When the (111) ISF in InP (F-43m) (under 3% compressive strain along the plane's normal, counting the work against that constant stress) is calculated with PBEsol on r2SCAN geometries, the step in an electron's potential energy across the fault (going towards the cation face) is 0.029 eV.
We ran HSE06 on r2SCAN geometries on the (5,2) stacking fault on (0001) in SiC (P63mc) (4H polytype, Zhdanov numbers counted towards the Si face) and found that its step in an electron's potential energy across the fault (going towards the cation face) is -0.195 eV.
We ran LDA on r2SCAN geometries on the (0001) lamella of four cubic-stacked layers in GaAs (P63mc) (both faces together) and found that its step in an electron's potential energy across the fault (going towards the cation face) is 0.012 eV.
We ran LDA on r2SCAN geometries on the I2 stacking fault on (0001) in GaN (P63mc) and found that its step in an electron's potential energy across the fault (going towards the cation face) is -0.178 eV.
When the four-layer ABAB-stacked (hexagonal) inclusion on (111) in InAs (F-43m) (both faces together) is calculated with LDA on r2SCAN geometries, the step in an electron's potential energy across the fault (going towards the cation face) is 0.026 eV.